HF-induced Ti–O bond scission in Ti(OH)3-OSi(OH)3 (a cluster representing titanium silicate) in water, 3 further explicit waters, etchant at 1 mol/L, a path on which the metal first binds the new group by r2SCAN-D4/SMD//B3LYP-D4 (remark: this method missed its lab check; includes the metal's uptake of water; the metal may hold too few waters; forms with a further bridge, which can be much lower, were left out) → product-complex free energy at 25 °C, referenced to the free reactants -10.8 kJ mol⁻¹